First-principles data

Q: What does GGA-PBE give for HfTa<sub>3</sub>C<sub>4</sub> in No. 221?
A: The bulk modulus K is 303 GPa.

Q: What does DFT-LDA give for GaS in No. 166?
A: The bulk modulus K is 37 GPa.
As measured, GaS (P63/mmc) has a bulk modulus of 37 GPa.

Task: estimate the SevenNet-0 (machine-learned potential) result for In2AlSb2As in P3m1.
Answer: bulk modulus K 42 GPa

Task: estimate the PET-OMat-S (machine-learned potential) result for In<sub>5</sub>PAs<sub>2</sub>Sb<sub>2</sub> in No. 8.
Answer: bulk modulus K 44 GPa

Task: estimate the SevenNet-0 (machine-learned potential) result for Ti3Co3GeSi2 in P-62m.
Answer: bulk modulus K 179 GPa

Task: estimate the PET-OMAD-S (machine-learned potential) result for Zn<sub>3</sub>S<sub>2</sub>Te in No. 156.
Answer: bulk modulus K 63 GPa

Task: estimate the GGA-PBEsol result for TiSiO<sub>4</sub> in No. 65.
Answer: bulk modulus K 256 GPa

Task: estimate the MACE-MPA-0 (machine-learned potential) result for Ta2WN3 in P-62m.
Answer: bulk modulus K 352 GPa

Q: What does GGA-PBEsol give for InBNAs in No. 156?
A: The bulk modulus K is 121 GPa.

Task: estimate the MACE-MPA-0 (machine-learned potential) result for Ni3Cu3Sn2 in Amm2.
Answer: bulk modulus K 131 GPa

Q: What does PET-MAD-S 1.6 (machine-learned potential) give for In<sub>5</sub>PAs<sub>4</sub> in No. 160?
A: The bulk modulus K is 57 GPa.

Q: What does PET-OMat-S (machine-learned potential) give for B<sub>2</sub>Te<sub>5</sub> in No. 87?
A: The bulk modulus K is 27 GPa.